Formula & System & Method & Remark & Result \\
\hline
monoclinic (P21/c) HfO2 with Sc on 6.25% of the cation sites and compensating vacancies on 1.56% of the O sites & clamped to the polar phase's (001) plane at -1% biaxial strain, in its own lowest orientation, one quasi-random Hf30Sc2O63 cell & r2SCAN+rVV10 & - & average Z*$_{Born}$(Sc) 3.88 e; average Z*$_{Born}$(Hf) 5.11 e; average Z*$_{Born}$(O) -2.56 e \\
the gas-phase ion-pair formation e⁻ + BOCl → BO⁺ + Cl⁻ + e⁻ & - & CCSD(T)//ωB97X-D3(BJ) & not checked against measurements & thermochemical reaction threshold ΔE(0 K) 14.57 eV \\
amorphous InGaZnO4 of low density (4.75 g/cm³) & In atom (bonded to 5 O; 3.50 Å from the defect) at interstitial H (charge -1; as H on metal; nearest metals In at 1.8 Å, Ga at 2.8 Å, In at 3.1 Å, In at 3.1 Å and Zn at 3.2 Å) & DFT-r2SCAN & not checked against measurements; a learned potential made the glass; usually not the lowest form at this charge; without the cell's charged background, about 0.2 eV higher per unit of positive charge; with the core hole its sign may differ & initial-state In 1s core-level binding energy shift relative to the In average in the defect-free film -0.13 eV; initial-state In 1s core-level shift (CLS) from the same atom's binding energy in the pristine structure -0.36 eV \\
the gas-phase dissociation nBuSH⁻ (in loosely held pieces) → CH3CH2CH2CH2S⁻ + H & parent molecule: 1-butanethiol & ωB97M-V//ωB97X-D3(BJ) & not checked against measurements; the ion is at best metastable & ΔE$_{diss}$(0 K) 1.12 eV \\